DFT results

[DFT (PBEsol)] Ca₂PbBr₆(101̄0) surface (#162), 6.3 Å slab: theoretical minimum direct band gap = 3.467 eV
[hybrid DFT (HSE06)] MgLa₂Zn₄Si₃ (#115): elastic constant C33 = 132.7 GPa, elastic constant C44 = 59.29 GPa, ν_H = 0.220
[DFT (r2SCAN)] Y2LuSc3Pd6 (Immm): cell volume per atom = 19.4 Å3/atom
[r2SCAN+SOC] Hf2RuAu6 (C2/m), (001) surface, 6.2 Å film: N(E) within ~0.2 eV of E_F = 0.633 states/eV per atom
[optB88-vdW] Ag2CuInSe4 (I-42m), (100) surface, 14.2 Å film (remark: doubtful: it includes the strain energy of another functional's geometry): surface energy = 0.43 J/m^2
[DFT (r2SCAN)] PdAu2Sn4 (C2/m): lattice parameter a = 7.704 Å, unit cell dimension b = 4.445 Å, c-axis lattice parameter = 9.768 Å, ρ = 10.04 g/cm3, mean nearest-neighbour distance = 2.767 Å, average distance from Pd to its 8 nearest neighbors = 2.799 Å
[rMS-RPBEl] In₃AsS₃(0 1 0) surface (#8), 10.1 Å slab (remark: doubtful: it includes the strain energy of another functional's geometry): surface energy = 0.27 J/m^2
[DFT (PBEsol)] zirconium tungstate, S on the O site (1-fold site) in a sheet, substitution level 1/24 (remark: doubtful): electron affinity (EA) = 5.36 eV
[DFT (PBEsol)] TaNb₃N₄O₄ (#8) (remark: doubtful): m_e* = 0.88 m_e
[hybrid DFT (HSE06)] Nb₂VC₂ (#12): theoretical band gap = 0.00 eV
[DFT (PBEsol)] kotulskite (palladium monotelluride), (101̄0) slab, 3.6 Å slab: surface energy = 0.49 J/m^2
[r2SCAN+SOC] La₂Sc₂Ge₂N (#139) (remark: doubtful: it includes the strain energy of another functional's geometry): E_form = -1.34 eV per atom
[HISS] BaRh₂Sn(101̄0) surface (#194), 11.8 Å slab (remark: doubtful: it includes the strain energy of another functional's geometry): surface energy = 1.22 J/m^2
[DFT (PBEsol)] In₃GaS₃Se₃ (#146): theoretical energy gap between occupied and unoccupied states = 0.000 eV
[rVV10] ThOHCl (#166), neutral missing O atom, 32-atom host supercell, chemical potentials taken from the elemental phases: formation enthalpy = 6.29 eV
[rVV10] Ti₂Sn₂SSe₇ (#156), neutral antisite S on the Se sublattice (site 7 of 7), 36-atom host supercell: N(E) within ~0.4 eV of E_F = 0.385 states/eV per atom